Computed values

Crystal	Case	Functional	Remark	Smallest principal component of the static permittivity tensor	Middle eigenvalue of ε_static	Static dielectric constant εs (largest principal component)
perovskite SrTiO3 with 1 Na for Sr and 1 Nb for Ti in 8 formula units	one quasi-random cell, stress-free, space group Cm, pseudocubic axes a ≤ b ≤ c, single domain at 0 K and fixed strain	r²SCAN+rVV10 with PBEsol's Born charges and ε∞	this method missed its lab check; a very soft mode makes the permittivity uncertain along one axis; the cell is polar, so this may be a frozen ferroelectric's response; its force constants are noisier than usual; omits the quantum motion that keeps real SrTiO3 non-polar	90.0	127	193
rock-salt SrO with 2 Be for Sr in 16 formula units	one quasi-random cell, stress-free, space group P-1, pseudocubic axes a ≤ b ≤ c, single domain at 0 K and fixed strain	r²SCAN+rVV10 with PBEsol's Born charges and ε∞	this method missed its lab check	13.4	13.9	14.9
MgO/BeO superlattice (rock salt, (111) orientation)	repeat unit of 4 + 2 cation layers, cell fully relaxed in P21/m, pseudocubic a, b, c from shortest to longest, fixed-cell monodomain response at 0 K	r²SCAN+rVV10 with PBEsol's Born charges and ε∞	not checked against measurements; r2SCAN+rVV10 misses the rise in permittivity seen in real (Be,Mg)O films	7.44	8.57	11.1
Ca-doped Sr4Ti3O10 (Ruddlesden-Popper phase, 2 Sr replaced per 2 formula units)	lowest arrangement found, stress-free, space group Pc, the ideal Ruddlesden-Popper cell's axes a ≤ b, single domain at 0 K and fixed strain	DFT (PBEsol)	the same calculation in r2SCAN+rVV10 missed its lab check; the Ruddlesden-Popper cell can't hold tilts that may lower it; the cell is polar, so this may be a frozen ferroelectric's response	39.3	170	229